DFT results

| formula | space group | theory | result |
|---|---|---|---|
| PdRhY<sub>2</sub> | Pmc2<sub>1</sub> | r²SCAN | resistivity–mean free path product along the worst axis 22.1 ×10⁻¹⁶ Ω m² |
| La6Pt2C | P21/c | r²SCAN | resistivity–mean free path product along the worst axis 34.8 ×10⁻¹⁶ Ω m²; transport spin polarization 6 % |
| HgBa<sub>5</sub> | C2/m | r²SCAN | resistivity–mean free path product along the worst axis 78.0 ×10⁻¹⁶ Ω m² |
| Ba3In8Bi3 | Immm | r2SCAN+rVV10 | resistivity–mean free path product along the worst axis 52.6 ×10⁻¹⁶ Ω m² |
| HfFe2Al10 | Cmcm | r²SCAN | resistivity–mean free path product along the worst axis 48.5 ×10⁻¹⁶ Ω m² |
| La2MgZn5 | Cmcm | r²SCAN | resistivity–mean free path product along the worst axis 36.1 ×10⁻¹⁶ Ω m² |
| Al<sub>4</sub>Ru | Cm | r²SCAN | resistivity–mean free path product along the worst axis 30.8 ×10⁻¹⁶ Ω m² |
| Ba2ScMg3Sn4 | P-4m2 | r²SCAN | resistivity–mean free path product along the worst axis 103 ×10⁻¹⁶ Ω m² |
| Hf3Zr3FeSn2 | P-62m | r²SCAN | resistivity–mean free path product along the worst axis 32.0 ×10⁻¹⁶ Ω m²; transport spin polarization 10 % |
| BiSc<sub>6</sub>Sb<sub>3</sub>As<sub>2</sub> | C2/m | r²SCAN | resistivity–mean free path product along the worst axis 56.3 ×10⁻¹⁶ Ω m² |
| PuU<sub>3</sub>Cs<sub>4</sub>S<sub>8</sub> | R-3m | r2SCAN+rVV10 | resistivity–mean free path product along the worst axis 494 ×10⁻¹⁶ Ω m²; transport spin polarization 100 % |
| Sn<sub>2</sub>In<sub>3</sub>CoCa<sub>3</sub> | P-62m | r²SCAN | resistivity–mean free path product along the worst axis 415 ×10⁻¹⁶ Ω m² |
| ZnRhNb<sub>6</sub> | I4/mmm | r²SCAN | resistivity–mean free path product along the worst axis 18.3 ×10⁻¹⁶ Ω m² |
| SnMgLa<sub>2</sub>N | P4/mmm | r²SCAN | resistivity–mean free path product along the worst axis 21.3 ×10⁻¹⁶ Ω m² |
| AlPdEr | Pnma | r²SCAN | resistivity–mean free path product along the worst axis 26.2 ×10⁻¹⁶ Ω m² |
| HfRuPtAl | I-4m2 | r²SCAN | resistivity–mean free path product along the worst axis 400 ×10⁻¹⁶ Ω m² |
| Ir<sub>4</sub>V<sub>5</sub>Nb<sub>3</sub>B<sub>8</sub> | Pm | r²SCAN | resistivity–mean free path product along the worst axis 26.4 ×10⁻¹⁶ Ω m² |
| Ni<sub>9</sub>Cr<sub>2</sub>Sb | P4/mmm | r²SCAN | resistivity–mean free path product along the worst axis 26.4 ×10⁻¹⁶ Ω m²; transport spin polarization 58 % |
| GaHf<sub>4</sub>AsN<sub>2</sub> | P-6m2 | r²SCAN | resistivity–mean free path product along the worst axis 36.7 ×10⁻¹⁶ Ω m² |
| Pt<sub>9</sub>NbZr<sub>2</sub> | P4/mmm | r²SCAN | resistivity–mean free path product along the worst axis 46.9 ×10⁻¹⁶ Ω m²; transport spin polarization 11 % |
| ordered Zr<sub>2</sub>Ga<sub>2.5</sub>Al<sub>0.5</sub> | P4/m | r²SCAN | resistivity–mean free path product along the worst axis 21.0 ×10⁻¹⁶ Ω m² |
| CaNi4Si2 | P42/mnm | r²SCAN | resistivity–mean free path product along the worst axis 25.9 ×10⁻¹⁶ Ω m² |
| SnNb<sub>4</sub>B<sub>3</sub> | P6<sub>3</sub>/mmc | r²SCAN | resistivity–mean free path product along the worst axis 38.8 ×10⁻¹⁶ Ω m² |
| Zn<sub>2</sub>CaSi<sub>2</sub> | I4/mmm | r²SCAN | resistivity–mean free path product along the worst axis 33.1 ×10⁻¹⁶ Ω m² |